compound & space group & method & remark & result \\
\hline
PdHgCs$_{2}$F$_{6}$ & I4/mmm, #139 & r²SCAN & - & electron mass (in the ab plane) 1.7 m_e; electron mass (along c) 1.9 m_e \\
TiLi$_{2}$NaCl$_{6}$ & P1, #1 & r²SCAN+U shifted to the HSE06 gap & - & refractive index at long wavelengths 1.76; electronic permittivity 3.09; refractive index at 589 nm 1.80; birefringence at long wavelengths 0.024; birefringence at 589 nm 0.029; onset of direct absorption at 1 per μm 2.91 eV \\
Nb3InC & Cmcm & r²SCAN & - & reflectance (450 nm) 51 %; reflectance (550 nm) 50 %; reflectance (633 nm) 53 %; reflectance (650 nm) 54 % \\
Ga$_{3}$Au$_{3}$Ca & P2$_{1}$/m, #11 & r²SCAN & - & reflectance (450 nm) 62 %; reflectance (550 nm) 68 %; reflectance (633 nm) 73 %; reflectance (650 nm) 73 % \\
In$_{2}$YLa$_{3}$ & Pmc2$_{1}$, #26 & r²SCAN & - & mean Bader basin volume (La) 28.8 Å³; mean Bader basin volume (Y) 23.6 Å³; mean Bader basin volume (In) 40.5 Å³ \\
C$_{20}$H$_{19}$N & P-1, #2 & r²SCAN+rVV10 & - & nearest neighbours (C–H) 1.08 Å; nearest neighbours (C–N) 1.33 Å; nearest neighbours (C–C) 1.39 Å \\
Pd$_{4}$MgBa$_{2}$Sb$_{3}$ & P-4m2, #115 & r²SCAN & - & field gradient Vzz (Ba) -2.36 ×10²¹ V/m²; field gradient's asymmetry (Ba) 0.65; quadrupole coupling size (Ba) 13.5 MHz; highest NQR line (Ba) 7.20 MHz; field gradient Vzz (Mg) 1.33 ×10²¹ V/m²; field gradient's asymmetry (Mg) 0.00 \\
Cr$_{5}$O$_{9}$ & P-1, #2 & r²SCAN+U & - & nearest neighbours (Cr–O) 1.85 Å \\
Al$_{2}$AgMg$_{2}$ & C2/m, #12 & r²SCAN & - & plasma frequency 6.84 eV; rms Fermi velocity 10.2 ×10⁵ m/s; resistivity times mean free path 11.6 ×10⁻¹⁶ Ω m²; lowest plasma frequency 4.99 eV; highest plasma frequency 7.77 eV; resistivity times mean free path along best axis 9.43 ×10⁻¹⁶ Ω m² \\
Zn$_{3}$CuTa$_{2}$ & P6$_{3}$/mmc, #194 & r²SCAN & - & net spin moment (with spin-orbit coupling) 0.37 μB per formula unit \\
V$_{2}$AlScO$_{6}$ & P1, #1 & r²SCAN+U & - & field gradient Vzz (Sc) 2.07 ×10²¹ V/m²; field gradient's asymmetry (Sc) 0.09; quadrupole coupling size (Sc) 11.0 MHz; highest NQR line (Sc) 2.35 MHz; field gradient Vzz (Al) 0.60 ×10²¹ V/m²; field gradient's asymmetry (Al) 0.40 \\
CsLiSeO$_{3}$·2H$_{2}$O & Cm, #8 & r²SCAN & - & energy of formation -1.4 eV/atom \\
BaCu3Ga2 & C2/m & r²SCAN & - & field gradient Vzz (Ba) -11.5 ×10²¹ V/m²; field gradient's asymmetry (Ba) 0.16; quadrupole coupling size (Ba) 65.6 MHz; highest NQR line (Ba) 32.9 MHz \\
NaPHSe$_{3}$ & C2/m, #12 & r²SCAN & - & volume 23 Å³/atom \\
CaCoZn2Ga & P4/mmm & r²SCAN & - & net moment 0.0 μB/atom \\
Cu$_{4}$Er$_{4}$K$_{2}$S$_{9}$ & C2/m, #12 & r²SCAN & 4f levels left out & energy above hull 0.0 meV/atom; density 5.43 g/cm³ \\